Al2 Au1 Cu1(100) surface [P2₁/m], thickness t = 6.2 Å by PET-MAD-S 1.6 (machine-learned potential) → surface energy 1.21 J m⁻²
Co1 Ni1 Si2(010) surface [Pmn2₁], thickness t = 10.4 Å by DFT (r2SCAN) (remark: doubtful: it includes the strain energy of another functional's geometry) → surface energy 2.84 J m⁻²
WC [Fm-3m] by DFT (r2SCAN) → D(E) averaged from about 0.4 eV below to about 0.4 eV above EF 0.492 states/eV per atom
Al2 Ga2 In3 O12 Sc1 [R3] by DFT-PBE → average electron effective mass 0.27 mₑ
Co1 Mn1 Ni1 Pt1 [Pmm2] by SevenNet-l3i5 (machine-learned potential) → isotropic shear modulus μ (Hill approximation) 85.29 GPa, E_Hill 222.9 GPa, Poisson's ratio νH in the Hill approximation 0.306, longitudinal wave speed cL in a polycrystal 5.039 km/s, S-wave velocity of the polycrystalline material 2.662 km/s, θD from elastic constants 379.9 K
CuAu3 [Pm-3m], (111) surface, 4.6 Å film by DFT-PBEsol → nearest-neighbor distance averaged over all atoms 2.709 Å, vertical distance between the film's topmost and bottommost nuclei 2.449 Å, minimum interatomic distance 2.709 Å
Co3 Fe1 Pt4 [P4̄m2] by DFT-PBE → cell parameter a 3.789 Å, c lattice constant 7.573 Å, theoretical density 15.47 g/cm3, nearest-neighbor distance averaged over all atoms 2.612 Å, average distance between Co and its 12 nearest neighbours 2.660 Å
BiInAsSb [R3m], (11-20) surface, 6.2 Å film by DFT (LDA) (remark: doubtful) → D(E) averaged from about 0.2 eV below to about 0.2 eV above EF 0.517 states/eV per atom
Sb2 Te3 [R3̄m], 2D sheet, 1L by DFT (LDA) → conduction band minimum below the vacuum level 3.59 eV
Mg1 O2 Zn1(110) surface [P4/mmm], thickness t = 6.4 Å by PBE0@PBE (remark: doubtful: the step to a band edge, which was taken from another method's bands, may not hold here) → ionisation energy 6.34 eV
As3 In4 Sb1 [P4̄3m] by DFT (r2SCAN) (remark: doubtful) → highest zone-center phonon frequency of the computed cell 201.9 cm⁻¹
In1 S1, phosphorus-on-sulfur substitution in a sheet, P doping level: 25% by DFT-PBEsol → calculated widest band gap in the vicinity of the Fermi level 0.930 eV, calculated gap between the highest occupied and lowest unoccupied levels 0.000 eV
Nb1 O2 [Fddd] by DFT (LDA) → D(E) averaged from about 0.4 eV below to about 0.4 eV above EF 0.248 states/eV per atom
Al1 In3 N4(112̄0) surface [P3m1], thickness t = 3.4 Å by HSE06@PBE → calculated bandgap 2.30 eV
wurtzite BP(101̄0) surface, thickness t = 8.3 Å by DFT (r2SCAN) → ionisation energy 5.28 eV
HfZr3N4 [Pm-3m] by DFT (r2SCAN) → formation energy per atom -1.98 eV atom⁻¹
B4 Mo1 [Immm] by DFT-PBE → D(E) averaged from about 0.2 eV below to about 0.2 eV above EF 0.082 states/eV per atom
Al1 Ga1 P2 [P3m1], neutral vacant gallium site, 36 atoms/cell by r²SCAN+D3(BJ) (remark: doubtful: the moment doesn't fit the electron count, so bands are partly filled on this k-mesh) → total spin moment per cell 1.5 μ_B, max. atomic spin moment ms 0.243 μ_B
MoReS4 [Cm] by WC (remark: doubtful: it includes the strain energy of another functional's geometry) → formation energy per atom -0.67 eV atom⁻¹
Hf1 O4 Zr1 [P4̄m2], fluorine-on-oxygen substitution (next to 2 Zr), F doping level: 25% by DFT-PBE → c lattice constant 5.893 Å, average bond length at the dopant site (2 nearest neighbors) 2.211 Å, lattice volume change on a per-atom basis 10.47 %
VAsO5 [Pmn21], sheet, 1 layer by PBE+D3(BJ) → nearest-neighbor distance averaged over all atoms 1.713 Å, distance between the outermost atomic planes 5.790 Å, cell parameter a 3.710 Å, b 10.06 Å
Li2ZrMoO6 [R-3], (11-20) surface, 5.1 Å film by DFT (LDA) → ionisation energy 7.26 eV
Al1 O3 Sc1 [R3̄] by DFT-PBE (remark: doubtful: it includes the strain energy of another functional's geometry) → formation energy per atom -3.27 eV atom⁻¹
L12 PtNi3 [Pm-3m], neutral Ni vacancy, 32-atom cell, Ni-rich by DFT-PBE → formation energy E_f 1.34 eV